Calculated properties

At the B1WC level, MgCd3SeTe3 (R3m) shows a computed band gap of 1.67 eV.

At the optB88-vdW level, Lu3Ru2Zn4 (C2/m) shows a computed band gap of 0.00 eV.

According to HSE06 hybrid DFT, PbGeTeO6 (P-6c2) has a computed band gap of 3.61 eV.

At the HSE06+D3(BJ) level, TlSeS (P21/c) (remark: doubtful: the cell's symmetry or starting geometry may have kept it from a lower structure) shows a computed band gap of 1.19 eV.

At the DFT (PBEsol) level, Ba3SrMg2Si4O14 (Cm) (+3% uniaxial strain along [010]) shows a computed band gap of 4.36 eV.

According to HSE06+D3(BJ), C22H4F8O2 (P-1) has a computed band gap of 2.76 eV.

At the vdW-DF-cx level, Ba3SrAu2O (C2/m) shows a computed band gap of 0.00 eV.

At the r2SCAN meta-GGA level, Ni2FeCo (I-4m2) shows a computed band gap of 0.00 eV.